Calculated properties

SmRh3C [Pm-3m]
functional: DFT (r2SCAN)
energy of formation: -0.50 eV per atom

BaPdPtIn$_{2}$ [P4/nmm, #129]
functional: DFT (r2SCAN)
energy of formation: -0.76 eV per atom

Nb$_{6}$Mo$_{5}$Ge [Immm, #71]
functional: DFT (r2SCAN)
energy of formation: -0.16 eV per atom

Ni$_{2}$HfSnO$_{6}$ [R3, #146]
functional: r2SCAN+U
energy of formation: -2.21 eV per atom